First-principles data

PBEsol on r2SCAN geometries gives interstitial Rh in a-SiOₓ with stoichiometry parameter x = 1.5 (Fermi level at mid-gap) (remark: not checked against measurements; the glass is a bond-switching model; no lower charge was tried) an energetically favoured charge state of -1 e.

PBEsol on r2SCAN geometries predicts that interstitial Pt in amorphous InGaZnO4 (Fermi level at mid-gap) (remark: not checked against measurements; a learned potential made the glass) has an energetically favoured charge state of 2 e.